First-principles data

crystal & system & method & remark & log10 vapour pressure (Pa) at 25 °C & log10 vapour pressure (Pa) at 75 °C & log10 vapour pressure (Pa) at 125 °C & log10 vapour pressure (Pa) at 175 °C & solid–vapour equilibrium temperature at 1 Torr [K] \\
\hline
solid Pt(C8H8F6NO2)2 (C8H8F6NO2 has SMILES COCCN=C(C=C([O-])C(F)(F)F)C(F)(F)F) & molecular crystal, space group P-1, 2 formula units per primitive cell, hypothetical packing copied from the Pd analogue, an ordered model of a disordered crystal & r2SCAN-D4//rev-vdW-DF2 & the same calculation in rev-vdW-DF2 missed its lab check on differences between like compounds; melting and decomposition are ignored; this method overstates metal-organics' vapor pressures, on average over tenfold & -3.4 & -0.1 & 2.3 & 4.2 & 394 \\